Simulation summary

crystal & symmetry & case & functional & remark & result \\
\hline
5H-AlCaSi & - & As substitutional on Si (site 3 of 3), substituted fraction x = 1/20 & HISS & - & density of states N(E) averaged over approximately E_F ± 0.4 eV 0.221 states/eV per atom \\
CoSi & P21/c & Ir substitutional on Co, substituted fraction x = 1/16 & r²SCAN+rVV10 & - & density of states N(E) averaged over approximately E_F ± 0.4 eV 0.207 states/eV per atom \\
GeSi15 & R3 & - & LDA & doubtful & density of states N(E) averaged over approximately E_F ± 0.4 eV 0.169 states/eV per atom \\
RhPd7 & Fm-3m & Mn substituting for Rh, 1 in 4 & r²SCAN & - & density of states N(E) averaged over approximately E_F ± 0.4 eV 1.185 states/eV per atom; spin polarization around the Fermi energy -34.43 %; total magnetic moment per cell 10.17 Bohr magnetons; maximum local spin moment 4.134 Bohr magnetons \\
W3O8 & P2/c & Ta substitutional on W (site 1 of 2), with 16.7% tantalum & HSE06 & doubtful: the average over energy may be far from the value at the Fermi level itself, and can even change the other way & density of states N(E) averaged over approximately E_F ± 0.4 eV 0.240 states/eV per atom \\
Ti4AuGaC2 & P-6m2 & neutral Ti vacancy (site 2 of 2), 32-atom cell & HSE06 & doubtful: the average over energy may be far from the value at the Fermi level itself, and can even change the other way & density of states N(E) averaged over approximately E_F ± 0.4 eV 0.419 states/eV per atom \\
HgGeSe & P3m1 & Cd substitutional on Hg, substituted fraction x = 1/9 & PBEsol & - & density of states N(E) averaged over approximately E_F ± 0.4 eV 0.227 states/eV per atom \\
Rh6In3B2Sn2 & P-62m & neutral In-on-Sn antisite defect, periodic cell with 26 atoms & HISS & - & density of states N(E) averaged over approximately E_F ± 0.4 eV 0.282 states/eV per atom \\